r²SCAN predicts that triclinic K14(TeSe2)(PO4)4 (P1) has a volume of 18.5 Å³/atom.
r²SCAN gives tetragonal AmCo2 (I41/amd) a volume of 15.8 Å³/atom.
r²SCAN gives tetragonal Cr2GaGe (P-4m2) a largest atomic moment of 2.68 μB, a magnetisation of 0.46 T and a size of the spin polarisation at Fermi level of 17 %.
r²SCAN predicts that orthorhombic BaCaPd2O5 (P21212) has an energy of formation of -1.71 eV/atom.
r2SCAN+U predicts that cubic Sc2O3 (Ia-3) has a net moment of 0.00 μB/atom.
PBEsol+DMFT at 600 K with a fixed double counting, paramagnetic predicts that monoclinic Pd4P (Pm) has a paramagnet's gap by DMFT of 0.0 eV, a mass enhancement by DMFT of 1.05, an electronic heat capacity coefficient γ by DMFT, per formula unit of 4.0 mJ/(mol K²), a largest instantaneous local moment along one axis by DMFT of 0.74 μB and a paramagnet's largest lasting local moment along one axis by DMFT of 0.01 μB.
r2SCAN+U predicts that orthorhombic TiTaO3 (Pmmn) has a density of 8.01 g/cm³ and an energy above competing phases of 96 meV/atom.
r²SCAN gives hexagonal TaAs (P63/mmc) a density of 12.30 g/cm³, a cohesive energy of 5.94 eV/atom and a states at Fermi level of 0.302 per eV per atom.